r²SCAN run on Zn₂CaBaGe₂(10-11) surface (P-3m1, no. 164), terminated by half a plane of Ca, with Zn beneath finished: surface energy per unit area = 0.85 J m-2
r²SCAN run on monoclinic cobalt monogermanide, Co and Ge on each other's sites, charge: 0 finished: site-exchange energy for two neighboring atoms = 1.90 eV
r²SCAN+rVV10 run on Zr2SeS3 (Pmn21) finished: E_exf = 16.8 meV/Å^2, energy of exfoliation = 67 meV/atom, vacuum level difference between the two sides of the monolayer = 0.03 eV, layer height h from lowest to highest nucleus = 3.05 angstrom
r²SCAN run on Cu10Sn3 (P63/m), (10-11) surface, ending in Sn over Cu finished: workfunction = 4.57 eV
RPA+ on r²SCAN's orbitals run on BAs, Co migration by the interstitial mechanism, zinc-blende, charge +1, unpaired electrons: 2 (remark: this method missed its lab check) finished: ΔE_m for three-dimensional migration = 1.89 eV
r²SCAN with HSE06 band edges run on Al₃GaN₄ (Pmn2₁, no. 31), N-on-Ga antisite defect (NGa), at the chemical potential limit most favorable to the defect finished: defect formation energy at mid-gap = 9.43 eV
HSE06 run on SnIn₂MgAs₄(1 0 1) surface (I-42m, no. 121), terminated by half a plane of Mg, with As beneath, from the bulk band edges finished: ionization potential = 5.14 eV
r²SCAN run on L21 GaMnIr₂(1 0 0) surface, terminated by half a plane of MnGa, with 2 Ir beneath finished: μ_loc (topmost Mn atoms) = 4.14 μ_B
HSE06 run on C₁₅H₁₀AgN₅O₄(0 0 1) surface (P2₁, no. 4), terminated by H (out of CH), with H, C, C (out of CH) and H beneath, from the bulk band edges finished: ionization potential = 5.40 eV
r²SCAN with HSE06 band edges run on WScN₃ (R3c, no. 161), C substitutional on N (CN) (remark: further charges may be stable) finished: transition level (3+/1-) above E_v = 1.72 eV, transition level (3+/1-) below E_c = 0.72 eV
r²SCAN with HSE06 band edges run on M'-LuTaO4 (P2/c), F on O's site, site 4g at 0.25 0.08 0.59 finished: donor level (1+/0) above E_v = 4.49 eV, donor level (1+/0) below E_c = 1.27 eV
HSE06 run on hafnium silicate (I4₁/amd, no. 141), F–vacancy complex (FO–VHf) finished: spin magnetic moment in the -1 charge state = 0 μ_B, spin magnetic moment in the -3 charge state = 0 μ_B
r²SCAN with HSE06 band edges run on rutile tin dioxide, Bi substitutional on Sn (BiSn), at the chemical potential limit most favorable to the defect finished: defect formation energy at mid-gap = 0.75 eV
r²SCAN with HSE06 band edges run on GaInN₂ (I-42d, no. 122), Sn substitutional on In (SnIn), equilibrated with the crystal's decomposition phases finished: formation energy at the VBM for charge state +1 = -1.38 eV, formation energy at the VBM for charge state 0 = 0.11 eV
r²SCAN+rVV10 with HSE06 band edges run on RhGeTe₃ (R-3, no. 148), Sb substitutional on Te (SbTe) finished: acceptor level (0/1-) above E_v = 0.08 eV, acceptor level (0/1-) below E_c = 0.52 eV
r²SCAN run on Fe₆Ta₇(01-12) surface (R-3m, no. 166), Ta-terminated, with Ta and Fe beneath and, on the other side, Ta-terminated, with Fe beneath finished: γ_avg = 3.04 J m-2, average of the principal surface stresses (mean of both faces, tension positive) = 3.2 N/m
r²SCAN+rVV10 run on Ba0.75Sr2.25GeO (Pnma), random alloy finished: mean atomic volume = 26.7 Å3/atom
r²SCAN run on La₂MgRh₀.₅Ti₀.₅O₆ (P2₁/c, no. 14), random alloy finished: formation energy from the elements = -3.18 eV per atom
r²SCAN run on Sc₁₀Ge₆C(0001) surface (P-31m, no. 162), terminated by half a plane of Sc, with 3 Ge beneath finished: surface energy per unit area = 1.16 J m-2
HSE06 run on ZnCd₂Te₂Se(1 0 0) surface (Cmc2₁, no. 36), CdTe-terminated, with ZnSe beneath, from the bulk band edges finished: E_vac − E_CBM = 4.05 eV
HSE06 run on IGZO (P2/m, no. 10), Ga–Si complex (GaZn–SiGa), ordered alloy finished: spin magnetic moment in the +2 charge state = 0 μ_B
r²SCAN with HSE06 band edges run on Ba2InO3F (P4/nmm), Ba on In's site (remark: further charges may be stable) finished: acceptor level (0/1-) above E_v = 1.01 eV, acceptor level (0/1-) below E_c = 2.61 eV
HSE06 run on rutile germanium dioxide (P4₂/mnm, no. 136), Sb–vacancy complex (SbGe–VGe) (remark: the host may rearrange around Sb_Ge–v_Ge(+3); a lower state of Sb_Ge–v_Ge(+3) may be missing; v_Ge(0) can rearrange into a lower defect; the host may rearrange around v_Ge(0); v_Ge can rearrange into a lower defect) finished: binding energy of the complex (> 0 is attractive) for E_F at the VBM = 1.53 eV
r²SCAN with HSE06 band edges run on lithium calcium germanate (I-42m, no. 121), Li-site vacancy (VLi), at the chemical potential limit most favorable to the defect (remark: further charges may be stable) finished: formation energy at the VBM for charge state +1 = 2.20 eV, formation energy at the VBM for charge state 0 = 1.97 eV, formation energy at the VBM for charge state -1 = 3.49 eV
r²SCAN with HSE06 band edges run on titanium dioxide(B) (C2/m, no. 12), O-site vacancy (VO), atomic position 4i: 0.13, 0, 0.5 (remark: further charges may be stable) finished: double donor level (2+/1+) above E_v = 3.97 eV, double donor level (2+/1+) below E_c = 0.41 eV
r²SCAN+U run on rhombohedral FeF3 (R-3c) finished: magnetic moment per atom = 0.00 μB/atom
r²SCAN run on D03 W₃Ta, dilute Cu solute (remark: it replaces W) finished: enthalpy of solution at saturation = 1.69 eV, ΔV on adding the solute = -2.4 Å³ per solute atom
r²SCAN run on NaMnC₃N₃(01-12) surface (R-3, no. 148), terminated by Na (out of NaC), with N, C (out of NaC) and N beneath, from the bulk band edges finished: ionization potential = 5.49 eV
r²SCAN run on alpha-Sr2V2O7 (P-1), (001) surface, ending in O over O and SrO2, from the bulk band edges finished: E_vac − E_CBM = 3.14 eV
r²SCAN run on Zr₀.₅Sc₀.₅B₁₂ (Fm-3m, no. 225), random alloy finished: formation energy from the elements = -0.23 eV per atom
HSE06 run on calcium scandate (Cmcm, no. 63), Cl substitutional on O (ClO), Wyck. 4c, x/a = 0, y/b = 0.45, z/c = 0.25 (remark: further charges may be stable) finished: donor level (1+/0) above E_v = 4.46 eV, donor level (1+/0) below E_c = 0.03 eV
HSE06 run on cubic strontium zirconate(2 1 0) surface (Pm-3m, no. 221), SrO-terminated, with ZrO₂ beneath, from the bulk band edges finished: E_vac − E_CBM = 0.03 eV